Compound	Symmetry	Case	Functional	Remark	Surface energy [J/m²]
RhHg2(111) slab	P4/mmm, no. 123	-	DFT-PBE	-	0.76
Nb3Ru2CuSn3	Imm2	(112) surface	DFT-r2SCAN	may be polar	1.95
Ba2PdAg(211) slab	Fm-3m, no. 225	-	r2SCAN+rVV10	-	0.62
BiRhTe(10-1) slab	Pc, no. 7	-	r2SCAN+rVV10	-	0.93
Ta5As4(110) slab	I4/m, no. 87	-	DFT-r2SCAN	-	1.04
PbFCl-type PbIF(001) slab	-	-	r2SCAN+rVV10	-	0.13
Rb3W2Mo4As6	I4/mmm	(001) surface, another cut	DFT-r2SCAN	-	0.84
Ba3Mg4Si4(001) slab	I4/mmm, no. 139	-	DFT-PBE	-	0.26
LaPt2Si2(101) slab	P4/nmm, no. 129	-	DFT-r2SCAN	-	1.40
GaAl3O6(010) slab	Cm, no. 8	-	DFT-r2SCAN	-	2.15
LiZr2Te3(0001) slab	P63/mmc, no. 194	different surface termination	r2SCAN+rVV10	-	0.70
TiPS(011) slab	Immm, no. 71	-	DFT-PBE	-	0.79
LuPS	Pnma	(100) surface	DFT-r2SCAN	-	0.44
RhF3	R-3c	(11-20) surface	r2SCAN+rVV10	-	1.54
Be(OH)2	P-4m2	(001) surface	r2SCAN+rVV10	-	0.37
Ba3SnO(100) slab	Imma, no. 74	-	r2SCAN+rVV10	-	0.65
TlCaI3	Cmcm	(130) surface	r2SCAN+rVV10	perhaps lowered by a distortion	0.02
ThSe2	Pnma	(010) surface	r2SCAN+rVV10	-	0.75
Li2Lu2Cu2P3	R-3m	(0001) surface	DFT-r2SCAN	-	0.23
NaLiPt2Al2(0001) slab	P-3m1, no. 164	-	r2SCAN+rVV10	-	0.77
Rb3Sr2Al10Ge2(001) slab	I4/mmm, no. 139	-	r2SCAN+rVV10	-	0.11
Ba2Pd	Fm-3m	(211) surface	r2SCAN+rVV10	-	0.57
La2PdAu(001) slab	P21/m, no. 11	-	DFT-r2SCAN	-	0.76
CsBaInSe3(130) slab	Cmcm, no. 63	-	r2SCAN+rVV10	-	0.30